Calculated properties

| formula | space group | case | functional | remark | result |
|---|---|---|---|---|---|
| orthorhombic Ni$_{2}$Si | Pnma | bismuth on the silicon site ($\mathrm{Bi_{Si}}$) | r²SCAN | - | Bader charge of Bi 0.29 e; magnetic moment of Bi 0 μB; relaxation volume 14.7 Å³; shortest Bi-Ni distance 2.47 Å; shortest Bi-Si distance 3.15 Å |
| Bi substituting for Ti in amorphous TiSi | - | arithmetic mean over sites | r²SCAN | a learned potential made the glass | Bader charge of Bi -0.26 e; Bader volume of Bi 23.4 Å³; magnetic moment of Bi 0 μB; distance from Bi to its nearest atom 2.72 Å |
| trigonal NNb$_{2}$ | P$\bar{3}$1m | bismuth on the nitrogen site ($\mathrm{Bi_{N}}$), energetically preferred site among the inequivalent ones | r²SCAN | - | Bader charge of Bi -0.96 e; magnetic moment of Bi 0 μB; relaxation volume 28.1 Å³; shortest Bi-Nb distance 2.58 Å; shortest Bi-N distance 3.00 Å |
| cubic AlRh | Pm$\bar{3}$m | bismuth diffusion by exchange with a vacancy, on the Al sublattice, in a pair with one Al vacancy | r²SCAN | - | Bader charge of Bi (at the transition state) 0.44 e; magnetic moment of Bi (at the transition state) 0 μB; relaxation volume (at the transition state) 13.4 Å³; shortest Bi-Rh distance (at the transition state) 2.64 Å; shortest Bi-Al distance (at the transition state) 2.98 Å |
| hexagonal Os | P6$_{3}$/mmc | Bi replacing Os at the I$_{2}$ fault, (0001) plane, | r²SCAN | - | Bader charge of Bi (on the site nearest the fault plane) 0.55 e; distance from Bi to its nearest atom (on the site nearest the fault plane) 2.814 Å; Bader charge of Bi (far from the fault) 0.62 e; distance from Bi to its nearest atom (far from the fault) 2.77 Å; relaxation volume (far from the fault) 8.2 Å³ |
| Bi substituting for Ta in amorphous Cu$_{50}$Ta$_{50}$ | - | arithmetic mean over sites | r²SCAN | a learned potential made the glass | Bader charge of Bi -0.47 e; Bader volume of Bi 22.3 Å³; magnetic moment of Bi 0 μB; distance from Bi to its nearest atom 2.64 Å |
| Nb | Im-3m | Bi migration by the vacancy mechanism, on Nb's site, paired with a vacancy of Nb | r²SCAN | - | Bader charge of Bi (in the lowest state) -0.90 e; magnetic moment of Bi (in the lowest state) 0 μB; relaxation volume (in the lowest state) -2.1 Å³; shortest Bi-Nb distance (in the lowest state) 2.95 Å |